Computed values

We ran r2SCAN+rVV10 on neutral V_In (site 4 of 5) in monoclinic ordered In0.625Al0.375Sb in Cm (48-atom cell) (remark: doubtful: the moment doesn't fit the electron count, so bands are partly filled on this k-mesh) and found that its calculated gap between filled and empty levels is 0.000 eV.

We ran PBEsol on the (010) facet of orthorhombic lithium strontium arsenide LiSrAs in Pnma (9.0 Å film) and found that its calculated band gap is 1.0 eV.

We ran PBEsol on the (10-11) surface of HfTa2Nb2 in R-3m (11.7 Å film) and found that its density of states within about 0.2 eV of the Fermi level is 1.455 states/eV per atom.

When a neutral Sb interstitial in CsKSb3 in Fmmm (30-atom cell, from the pure elements) is calculated with PBEsol, the formation energy is 0.8 eV.

We ran PBEsol on Si_Al (6-fold site) in trigonal Ba7Al13 intermetallic in P-3m1 (1 in 26) and found that its lattice constant a is 5.942 Å, its lattice constant c is 16.92 Å, its mean distance from the doped site to its 6 nearest neighbours is 3.019 Å and its change in volume per atom is -0.485 %.

When tetragonal Sc5Ag4In intermetallic in P4/mmm is calculated with r2SCAN+D3(BJ), the density of states within about 0.4 eV of the Fermi level is 0.833 states/eV per atom.

We ran r2SCAN on rhombohedral Sr3Pt intermetallic in R-3c and found that its density of states within about 0.4 eV of the Fermi level is 0.661 states/eV per atom.

We ran LDA on neutral V_Se (site 5 of 6) in a sheet of TiSnSSe3 (36-atom cell, from the pure elements) (remark: doubtful: it includes the strain energy of another functional's geometry) and found that its formation energy is 0.3 eV.

When a (100) slab of ZrAu2 intermetallic (about 7 Å thick, with Cu for the outermost Au) is calculated with HSE12s (remark: doubtful), the work function is 3.6 eV.

When rhombohedral VTiCN in R3m is calculated with HSE06, the density of states within about 0.4 eV of the Fermi level is 0.379 states/eV per atom.

When orthorhombic scandium molybdenum tungsten oxide Sc4MoWO12 in Amm2 is calculated with MGGAC, the calculated band gap is 3.8 eV.

We ran AM05 on AgSbSeS2 in Cm and found that its volume is 26 Å³/atom.

When the (11-20) facet of rhombohedral tantalum tungsten carbide Ta3WC3 in R3m (7.7 Å film) is calculated with HISS, the work function is 4.0 eV.

We ran vdW-DF2 on a neutral B interstitial in Hf2ZrAgN in P4/mmm (30-atom cell) and found that its density of states within about 0.4 eV of the Fermi level is 0.535 states/eV per atom.

When tetragonal Sc2Pd2Ag intermetallic in P4/mbm is calculated with PET-OMAD-S (machine-learned potential), the bulk modulus is 106 GPa.

We ran r2SCAN on neutral V_F in orthorhombic manganese(II) fluoride in Pbcn (24-atom cell, F-rich) and found that its formation energy is 5.9 eV.